compound, space group, case, theory, remark, CQ(⁵⁵Mn) [MHz]
wurtzite GaN, P63mc, "Mn_Ga–In_Ga center, charge +1, spin 3/2, about C1 symmetry, nucleus: Mn with 4 N at 1.86 to 1.93 Å, part of the defect and with the most spin", PBEsol on HSE06 geometries, not checked against measurements, -38.5